Computed values

Rb2SeCl3I3 [R3m], at 2 GPa by PBEsol → lattice constant a 7.427 Å, lattice parameter c 17.49 Å, ρ_calc 4.393 g cm⁻³, average distance from each atom to its closest neighbor 2.795 Å
PtNiGe2 [P21/m] by PBEsol → lattice constant a 5.454 Å, b 3.596 Å, lattice parameter c 5.994 Å, ρ_calc 11.27 g cm⁻³, average distance from each atom to its closest neighbor 2.390 Å, angle between the a and c axes of the conventional cell 90.10 deg